Computed values

[GFN1-xTB (tight binding)] C, ultrathin sheet, uniaxial Δa/a0 = +3%, with a the shortest lattice vector: strain energy = 24.14 meV atom⁻¹, uniaxial stress as force per unit width (positive for tension) = 9.682 N/m
[PET-OMat-S (machine-learned potential)] ordered Zr0.5Ti0.5Si (Pmn2_1, #31), biaxial ε∥ = -0.5%, (001) plane: strain energy = 0.751 meV atom⁻¹, mean in-plane stress (negative in compression) = -1.476 GPa
[DFT-r2SCAN] β-Ag2Te, +4.5% shear, axes [010] and [100]: strain energy = 2.550 meV atom⁻¹, σ_shear = 0.788 GPa
[DFT (LDA)] Sc6InN7 (Immm, #71), +6.75% shear, axes [100] and [001]: strain energy = 23.24 meV atom⁻¹, σ_shear = 9.953 GPa
[bond-order (force field)] ZnTe (F-43m), -0.5% biaxial strain in the (001) plane: strain energy = 0.302 meV atom⁻¹, mean in-plane stress (negative in compression) = -0.350 GPa
[GFN1-xTB (tight binding)] SiC3 (R3m, #160), +1.5% (0001) biaxial strain, out-of-plane dimension fixed: strain energy = 7.485 meV atom⁻¹, mean in-plane stress (negative in compression) = 9.318 GPa
[rigid-ion Morse (force field)] ordered Mg0.5Zn0.5O (C2/m, #12), uniaxial strain ∥ [010]: +3%: strain energy = 6.565 meV atom⁻¹, tension-positive uniaxial stress = 7.387 GPa
[PET-OMat-S (machine-learned potential)] layered alpha-LiAlO2, +1% (0001) biaxial strain, out-of-plane dimension fixed: strain energy = 2.453 meV atom⁻¹, mean in-plane stress (negative in compression) = 4.657 GPa